Calculated properties

Formula	Space group	System	Method	d<sub>min</sub>(Au–C), q = +2 [angstrom]	Δr(Au) from the lattice site, q = +2 [angstrom]	d<sub>min</sub>(Au–C), q = +1 [angstrom]	Δr(Au) from the lattice site, q = +1 [angstrom]	d<sub>min</sub>(Au–C), q = 0 [angstrom]	Δr(Au) from the lattice site, q = 0 [angstrom]
4H-silicon carbide	P6<sub>3</sub>mc	Au<sub>Si</sub> center, at the 2b Wyckoff position with 4 C nearest neighbours, average distance 1.89 Å	r2SCAN meta-GGA	2.09	0.02	2.10	0.02	2.13	0.01